DFT results

According to HSE06 hybrid DFT, Rb2MnZr3S8 (space group R3m, No. 160) has a theoretical energy band gap of 1.6 eV.

At the r2SCAN+rVV10 level, TlAgSbTe3 (space group P21/m) shows a density of states at the Fermi level of 0.41 per eV per atom.

According to r2SCAN meta-GGA, Zr4Zn (space group I4/m, No. 87) has an interband ε_2 at 0.5 eV of 75, an interband ε_2 at 0.75 eV of 58, an interband ε_2 at 1 eV of 50, an interband ε_2 at 1.25 eV of 48, an interband ε_2 at 1.5 eV of 36 and an interband ε_2 at 2 eV of 26.

At the r2SCAN meta-GGA level, Sc3Ni8Ag (space group R3m, No. 160) shows an incompressibility K of 157 GPa.

According to r2SCAN+rVV10, Bi3Te4O10Cl5 (space group C2/m) has a bulk modulus K of 50 GPa.

According to r2SCAN meta-GGA, Li2SrNbF8 (space group I-4, No. 82) has a site-projected magnetic moment of Nb of 0.56 μB.

According to r2SCAN meta-GGA, La6Mg5Zn (space group Cmmm, No. 65) has a lanthanum 5d occupation number per atom of 2.7, a lanthanum 5d band centre (filled states only, Fermi level at zero) of -1.14 eV, a lanthanum 4f occupation number per atom of 0.1, a lanthanum 4f band centre (filled states only, Fermi level at zero) of -0.66 eV, a zinc 3d occupation number per atom of 10 and a zinc 3d band centre (filled states only, Fermi level at zero) of -7.00 eV.

At the r2SCAN meta-GGA level, DyCuW2O8 (space group P-1) shows an average Bader volume of Dy of 13.8 Å^3, an average Bader volume of Cu of 13.7 Å^3, an average Bader volume of W of 9.2 Å^3 and an average Bader volume of O of 13.5 Å^3.

At the HSE06 hybrid DFT level, Tl3Er2YS6 (space group C2/m, No. 12) (remark: 4f levels left out) shows a theoretical energy band gap of 2.0 eV.

According to r2SCAN meta-GGA, Ba4PtAg3 (space group Pmm2, No. 25) has a formation enthalpy of -0.4 eV atom⁻¹.

According to r2SCAN+rVV10, C6H14N8O10S (space group C2/c, No. 15) has an electron DOS effective mass of 12 m₀, an effective density of states in the conduction band at room temperature of 1e+21 cm^-3, a ΔE to next CB of 0.00 eV, a valence-band hole effective mass of 4.6 m₀, a density of states effective mass of holes of 6.7 m₀ and an effective density of states in the valence band at room temperature of 4.4e+20 cm^-3.

According to r2SCAN meta-GGA, Hf4C2O (space group C2/m, No. 12) has a L* of 73, a colour parameter a* of 0.00, a b* of 7 and a C*_ab of 7.

According to r2SCAN meta-GGA, Ba2Pd4Si3 (space group Cmce, No. 64) has a real permittivity ε′ at 633 nm of -1.0 and an Im(ε) at 633 nm of 18.

At the r2SCAN meta-GGA level, Ca2Zn5Al3 (space group P-4m2, No. 115) shows a plasma frequency ω_p of 5.93 eV, a root-mean-square Fermi velocity of 8.22 ×10⁵ m/s, a figure of merit ρ_0λ of 11.9 ×10⁻¹⁶ Ω m², a min. plasma freq. of 5.50 eV, a Drude plasma energy (maximum over directions) of 6.14 eV and an electrical resistivity times electron mean free path (ρ·λ) for transport along the best axis of 10.9 ×10⁻¹⁶ Ω m².

At the r2SCAN meta-GGA level, ScZr2Rh (space group I4/mmm) shows a mean atomic volume of 20 Å^3/atom.

At the r2SCAN meta-GGA level, CaIn5 (space group Cmmm, No. 65) (remark: metallic, and in good metals electrons carry most of the heat) shows a bulk modulus divided by modulus of rigidity of 3.54, a longitudinal sound velocity of 2.97 km s⁻¹, a shear-wave speed c_s of 1.35 km s⁻¹, a mean acoustic wave velocity of 1.52 km s⁻¹, a Θ_D of 152 K and a κ_min of 0.36 W m⁻¹ K⁻¹.